Computed values

CoPt$_{2}$NiSi$_{4}$ [No. 6] by SevenNet-0 (machine-learned potential) (remark: without LO-TO splitting) → top zone-centre optical mode 378 cm⁻¹
Fe$_{2}$Co$_{2}$PtNi$_{7}$ [No. 25] by EAM (force field) (remark: without LO-TO splitting) → top zone-centre optical mode 309 cm⁻¹
NbWC [No. 156] by SevenNet-l3i5 (machine-learned potential) (remark: without LO-TO splitting) → top zone-centre optical mode 523 cm⁻¹
TaNbN$_{2}$ [No. 44] by PET-MAD-S 1.6+D3(BJ) (machine-learned potential) (remark: without LO-TO splitting) → top zone-centre optical mode 639 cm⁻¹